{"formula": "Zr2PbC", "sg": "P63/mmc", "xc": "WC", "density of states N(E) averaged over approximately EF ± 0.2 eV [states/eV per atom]": 0.429}
{"formula": "CrCa2P3", "sg": "P-1", "case": "-2% biaxial strain in the (001) plane", "xc": "PET-OMAD-S (machine-learned potential)", "total energy per atom referenced to zero strain [meV/atom]": 3.746, "avg. in-plane stress (+ = tension) [GPa]": -1.692}
{"formula": "GaIn3TeSe3", "sg": "Pm", "case": "Pm order with 33% unlike pairs", "xc": "r2SCANh", "remark": "doubtful: it includes the strain energy of another functional's geometry", "configurational energy relative to the ordered Pm structure containing 39% unlike pairs [meV/atom]": -0.986}
{"formula": "Cd2NiC10N4O8H14Cl4", "sg": "P-1", "xc": "r2SCAN+rVV10", "calculated energy gap [eV]": 2.10}
{"formula": "C10H8ClP3", "sg": "P-1", "xc": "r2SCAN+rVV10", "calculated minimum direct band gap [eV]": 2.008}
{"formula": "LaSnTe3", "sg": "P-31m", "xc": "r2SCAN+D3(BJ)", "volume per atom [Å³ per atom]": 38.6}
{"formula": "Al4MgLa", "sg": "F-43m", "xc": "OFR2", "density of states N(E) averaged over approximately EF ± 0.2 eV [states/eV per atom]": 0.926}
{"formula": "Re3TaS5Te3", "sg": "P3m1", "xc": "rev-vdW-DF2", "volume per atom [Å³ per atom]": 20.2}